DFT results

- LiNbO2 (P63/mmc), at 1.5 GPa: PBE calculated electronic band gap 1.67 eV
- tetragonal MgMn₃Te₄ (magnesium manganese telluride) (P4̄m2, tetragonal): r²SCAN magnetic moment 0.00 μ_B/atom
- tetragonal SnF₄ (tin fluoride) (I4/mmm, tetragonal), (001) in-plane biaxial strain of -0.8%: rev-vdW-DF2 E(ε) − E(0) 2.161 meV atom⁻¹, ⟨σ∥⟩ (tension positive) -2.352 GPa
- rutile TiO₂, (100) in-plane biaxial strain of -1.5%: LDA (remark: without LO-TO splitting) ω_max(Γ) 826 cm-1 [lab value: unstrained TiO2 (rutile, P42/mnm): highest zone-centre phonon = 826 cm⁻¹ (B2g, highest Raman-active mode)]
- rhombohedral Pt-Ni-Al compound Pt₃NiAl₄ (R3, rhombohedral): r²SCAN enthalpy of formation -0.99 eV per atom
- orthorhombic Ti₈Si₇Ge (Fmmm, orthorhombic): r²SCAN calculated electronic band gap 0.00 eV
- K2ClBr (R-3m), +2.25% biaxial strain in the (0001) plane: PBEsol calculated electronic band gap 4.54 eV
- rhombohedral In₃Ga₃AlP₇ (indium gallium aluminum phosphide) (R3m, rhombohedral): PBE directional harmonic mean hole mass ⟨1/mh*⟩⁻¹ 0.190 mₑ
- BaSrO2 (R-3m): LDA ε(0) 29.7
- RbAgI2 (P-3m1): PBE directional harmonic mean hole mass ⟨1/mh*⟩⁻¹ 1.009 mₑ
- In4AlP5 (R3m): PBEsol electron band mass 0.08 mₑ
- monoclinic AlInGa₄As₆ (aluminum indium gallium arsenide) (Cm, monoclinic), (001) in-plane biaxial strain of +1.2%: PBE0@PBE calculated smallest valence-to-conduction band gap at the same k-point 1.705 eV
- hexagonal AlInO₃ (aluminum indium oxide) (P6₃/mmc, hexagonal): r²SCAN directional harmonic mean hole mass ⟨1/mh*⟩⁻¹ 1.468 mₑ
- trigonal InAl₅Sb₆ (indium aluminum antimonide) (P31m, trigonal), +2.4% biaxial strain parallel to (101̄0), zero out-of-plane strain: AM05 calculated smallest valence-to-conduction band gap at the same k-point 0.667 eV
- cubic SnSi₃C₄ (P4̄3m, cubic), (111) in-plane biaxial strain of +0.5%: PBEsol calculated smallest valence-to-conduction band gap at the same k-point 1.725 eV
- orthorhombic ZrTa₃Si₄ (zirconium tantalum silicide) (Pmm2, orthorhombic), 4.5 GPa: RPBE near-Fermi-level density of states (DOS, window half-width ≈ 0.2 eV) 0.405 states/eV per atom